Compound	Space group	System	Functional	Remark	Result	observed
zinc-blende Si0.5Ge0.5	F-43m	substitutional Ga impurity at the Si site complexed with a Ge-site vacancy, ordered compound, not a random alloy, M_tot(q = +1) = 0 μB, M_tot(q = 0) = 1 μB	DD-r²SCAN + one-dimensional multiphonon theory with HSE06 coupling	the same atoms are lower as another defect; the carrier changes its orbital on the way; such values missed their lab check badly, and real capture can be far faster	direct NMP hole capture cross section, 300 K, charge state 0 1.8e-14 cm²	-
the reaction NbH3Cp2(g) + 2 SiH3N(CH3)2(g) → NbSi2(s) + 2 CpH(g) + 2 CH3NCH2(g) + 9/2 H2(g)	-	-	ωB97M(2) with measured sublimation enthalpies and rev-vdW-DF2's formation energy of the solid	the same calculation in ωB97M-V missed its lab check	reaction enthalpy at 298 K 2.06 eV	-
interstitial O in amorphous In-Ga-Zn-O with an In:Ga:Zn atomic ratio of 1:3:2	-	where the defect of charge 0 is a peroxide species, each O coordinated to Ga and Zn, the first at 1.92 and 2.12 Å, the second at 1.89 and 2.00 Å, respectively	HSE06	a learned potential made the glass; not checked against measurements, and a related check on crystals missed; a single hole may be bound too weakly; one site in one model; includes a lasting rearrangement of the glass	(-/2-) charge transition level below the CBM 1.53 eV; (-/2-) charge transition level above the VBM 1.28 eV	-
amorphous InGaZnO4 (cooled at 270 K/ps)	-	Zn atom (bonded to 4 O; 3.01 Å from the defect) at an O vacancy with one H 4.0 Å away (charge +1; as H on metal; the missing O was bonded to 1 In and 2 Zn; the metals nearest to the vacant site are Zn at 1.8 Å, In at 2.2 Å, Zn at 2.3 Å, In at 2.8 Å and Ga at 3.1 Å)	r²SCAN	not checked against measurements; a learned potential made the glass; includes a lasting rearrangement of the glass; without the cell's charged background, about 0.2 eV higher per unit of positive charge; with the core hole its sign may differ	initial-state Zn 1s binding energy relative to the average for zinc in the defect-free film -0.02 eV; initial-state ΔBE(Zn 1s) vs. the same atom without the defect 0.20 eV	-
Mo2C	Pbcn	interstitial Cl atom, ground-state configuration, 6 Mo and 3 C around Cl, matrix C forced out of lattice positions	r²SCAN	rough, from a coarse k-mesh	relaxation volume ΔV_rel 15.8 Å3	-
aqueous conversion of [Mn(C4H3O6)(H2O)3]⁻ (octahedral, sextet, ligand bound by 1 alcohol O and 2 carboxyl O, protonated at alcohol O) to [Mn(C4H4O6)(OH)(H2O)3]⁻ (octahedral, sextet, ligand bound by 2 carboxyl O, protonated at alcohol O ×2)	-	balanced by liquid water; ligand, in any protonation state: L-tartrate	ωB97M-V/SMD//B3LYP-D4 with no outer waters	not checked against measurements	Gibbs energy change under standard-state conditions at 25 °C 5.8 kJ/mol	-
sublimation In2(C4H7O3)2(Me)4(s) → In2(C4H7O3)2(Me)4(g) (C4H7O3 has SMILES COC(=O)C(C)[O-])	-	molecular crystal, space group P21	r²SCAN-D4//rev-vdW-DF2	the same calculation in rev-vdW-DF2 missed its lab check on differences between like compounds	E_sub (no ZPE or thermal corrections) 130.1 kJ/mol; sublimation enthalpy ΔH_sub at 298 K 123.0 kJ/mol; D4 dispersion contribution to the static sublimation energy 74.6 kJ/mol	-
clean wurtzite ZnO(10-10)	-	ordered monolayer of the thiol C7H8S (R-SH → RS* + H*, R = benzyl, H* on a surface anion), Γ = 2.39 molecules nm⁻², 2/cell	BEEF-vdW on rev-vdW-DF2 geometries	not checked against measurements	reaction energy per molecule relative to the uncoated surface and gas-phase molecules (negative = favorable) -2.07 eV	-
a layer of atomic O on the Si-terminated tetragonal MoSi2(112) surface	-	9.7 O atoms/nm²	rev-vdW-DF2	this method missed its lab check on pure metals; the layer reconstructs the surface, and other reconstructions may be lower; metastable, as a structure with another adatom moved lies lower	mean adsorption energy per adsorbed O atom with respect to gaseous H2O minus H2, negative = exothermic -1.25 eV	-
dimerized silicon (100)-(2×1) with one Si–H bond per dimer atom	-	reaction Si-H* + Ta(NMe2)5 → Si-NMe2* + TaH(NMe2)4 (ligand's swap with surface hydrogen), 1.18 nm² supercell	r²SCAN+rVV10	-	ZPE correction to the activation energy relative to the adsorbed state 0.02 eV; zero-point vibrational energy (ZPVE) correction to the transition state energy with respect to the isolated reactants 0.02 eV; change in zero-point energy upon adsorption, before any reaction 0.00 eV; zero-point contribution to the reaction energy, with reactants and products each at infinite separation 0.01 eV	-
Ni (4 0 1)	Fm-3m	miscut from (100), without reconstruction	LDA on rescaled PBEsol geometries	not checked against measurements	work function φ 5.06 eV	Ni (fcc, Fm-3m): work function = 5 eV (photoelectric)
transition state of the gas-phase ligand exchange Ru(CH2CHCH2)2(cod) + AlCl3 → Ru(CH2CHCH2)(cod)Cl + Al(CH2CHCH2)Cl2	-	singlet path, step 1 of 2; cod: 1,5-cyclooctadiene	ωB97X-D3(BJ)	-	r_Al–C (bond formed during the reaction) 2.05 Å; MBO of the Al–C bond that forms in the reaction 0.80	-
amorphous GaZnO_x (Ga/Zn = 2/1)	-	O atom (bonded to 2 Ga and 1 Zn; 3.64 Å from the defect) at an O vacancy holding one H (charge +1; as H on metal; the missing O was bonded to 2 Ga and 1 Zn; nearest metals Ga at 1.7 Å, Zn at 2.0 Å, Ga at 2.5 Å, Zn at 2.9 Å and Ga at 3.1 Å)	HSE06 on r²SCAN geometries	such values missed their lab check; a learned potential made the glass; includes a lasting rearrangement of the glass	C_Q (e²qQ/h) of ¹⁷O 6.22 MHz	-
t-PbZr0.5Ti0.5O3(001) (space group P4mm) between TiN(001) electrodes in short circuit	-	16 cation planes thick, ending in (Zr,Ti)O2 below and PbO above, ordered alloy, rock-salt TiN strained to fit the film, abrupt single-domain model, polarized toward the top interface, at the interface that the polarization points away from	r²SCAN+rVV10	not checked against measurements; the electrode is strained by up to 5.5%	N_contacts/A for O(film)–Ti(electrode) 12.6 per nm²; minimum distance between O in the film and Ti in the electrode 2.00 Å; mean contact distance d(O_film–Ti_electrode) 2.01 Å; N_contacts/A for Zr(film)–N(electrode) 3.1 per nm²; minimum distance between Zr in the film and N in the electrode 2.36 Å; mean contact distance d(Zr_film–N_electrode) 2.36 Å	-
AlH(CH3)/Al3Sc(111) adsorption system (Al/Sc-terminated, precovered with 10.3 Sc atoms nm⁻²)	-	surface cell area 1.16 nm²	optB88-vdW//rev-vdW-DF2	the same calculation in rev-vdW-DF2 missed its lab check on clean surfaces; an adsorbed state may be short-lived	ΔE_form with Al(s) and CH4(g) as reference states -0.87 eV	-
4H-SiC	P63mc	S on C's site next to interstitial O, 4H polytype, charge +1, spin 1/2, on the quasi-cubic site of C, about C1 symmetry, nucleus: C with 3 Si at 1.80 to 1.90 Å, with the most spin	DD-PBE0 on HSE06 geometries	this charge is never the stable one	A_iso(¹³C) 67.8 MHz; anisotropic ¹³C HFC A_aniso (A∥ = A_iso + 2A_aniso) 57.2 MHz; spin density integrated over the atom's Voronoi cell 0.595 electrons	-
monoclinic ZrO2	P21/c	Fe on Zr's site, charge -2, spin 2, about C1 symmetry, nucleus: Zr with 7 O at 1.96 to 2.34 Å, 3.87 Å from the atom with the most spin	HSE06	not checked against measurements	⁹¹Zr nuclear quadrupole coupling constant (NQCC) -21.7 MHz; quadrupolar asymmetry parameter ηQ 0.68	-
one CO molecule on free-standing monolayer 1H-MoS2 with a hole of one ring (three Mo and three S columns)	-	physically adsorbed	r²SCAN+rVV10	the molecule can also react with the sheet	COM distance from the sheet midplane 3.43 Å; lateral distance of the center of mass from the defect center 1.18 Å; angle between the line from the molecule's O to its C and the normal that points away from the sheet 81 degrees; QTAIM charge of the molecule -0.02 e; shortest contact distance d_min from C in the molecule to S in the sheet 3.39 Å; shortest contact distance d_min from O in the molecule to Mo in the sheet 3.94 Å	-
Ge(100)-(2×1) with singly H-capped dimer atoms and 18.8 O/nm² adsorbed	-	1.28 nm² surface cell	RPBE//r²SCAN+rVV10	a rebuilt layer, which a real surface needn't reach; r2SCAN+rVV10 missed its lab check on level shifts	vacuum level shift relative to the unmodified surface, referenced to the electrostatic potential deep in the slab 1.54 eV	-
vacant O site near the boundary between HfO2/SiO2 and a Si0.75Ge0.25(001) layer constrained to the in-plane Si lattice constant	-	located 2.5 Å into the amorphous SiO2 film from interface 1, the upper (001) Si0.75Ge0.25 surface, bonded to 2 Si atoms	r²SCAN	one site in one model; shallow levels aren't counted	stable charge state q for EF anywhere in the Si0.75Ge0.25 band gap 0.00 e	-
aqueous cleavage of the Si-As bond of SiH2(OH)-AsH2 (a cluster model of arsenic-doped silicon) by water (helped by NH3)	-	3 additional explicit water molecules, 1 M etchant, associative mechanism	ωB97M-V/C-PCM//B3LYP-D4	this method missed its lab check	Gibbs energy change ΔG for forming the prereaction complex from the separated reactants at 25 °C 19.4 kJ/mol; G_rel of the Si–O bond-forming, H-transfer transition state TS1 (25 °C, zero at separated reactants) 54.1 kJ/mol; free-energy difference at 25 °C (first intermediate, an adduct, minus separated reactants) 28.2 kJ/mol; relative free energy of TS2 at 25 °C (Si-As cleavage, separated reactants taken as zero) 28.8 kJ/mol; relative Gibbs energy ΔG of INT2 (bond cleaved, incoming group bound to the central atom, 25 °C, separated reactants as zero) -1.9 kJ/mol; free energy of the H-transfer transition state TS3 relative to the isolated reactants at 25 °C 17.1 kJ/mol	-
adsorbed SiClOCH(CH3)2 on Si/Ti-terminated Ti5Si3(0001)	-	-	RPBE//rev-vdW-DF2	the same calculation in rev-vdW-DF2 missed its lab check; the program warned about an electronic state	ΔE_form against gas-phase CH4, H2O, SiH4, HCl and H2 0.18 eV	-
In-Ga-Zn oxide (amorphous, 3:1:2 metal atomic ratio)	-	O atom (neighbours Zn at 1.98 Å (which has 4 O), Zn at 1.99 Å (5 O), In at 2.12 Å (6 O), In at 2.26 Å (5 O)), sample 6, generated by quenching, no defect introduced, smeared by 1 eV, energy axis anchored to the peak position measured for ZnO	LAK with a full core hole on r²SCAN geometries	not checked against measurements; a learned potential made the glass	O K-edge absorption cross section at the 1st of 3 peaks 1.14 Mb; cross section at the 2nd of 3 maxima in the O K-edge NEXAFS 0.72 Mb; peak absorption cross section σ_peak at the oxygen K edge (3rd peak out of 3) 0.35 Mb	-
3C-SiC (space group F-43m) with 1.56% of the Si atoms replaced by O (7.6×10²⁰ cm⁻³)	-	periodic neutral dopants on C2v sites, pristine r2SCAN cell, no SOC	r²SCAN	not checked against measurements	calculated band gap Eg of the undoped host 1.720 eV	-